DFT (PBEsol) gives Ag2GeSe2Te (space group Cmc21) a lowest optical phonon frequency at Γ (imaginary shown as negative) of 22.20 cm⁻¹, a lattice thermal conductivity at room temperature, averaged over x, y and z of 0.551 W/m-K and an average lattice thermal conductivity of the isotopically pure crystal at room temperature of 0.552 W/m-K.
r2SCAN meta-GGA gives the Nb-V-Fe compound NbVFe (space group Imma, No. 74) (-1.2% biaxial strain in the (010) plane) a lowest optical phonon frequency at Γ (imaginary shown as negative) of 109.1 cm⁻¹.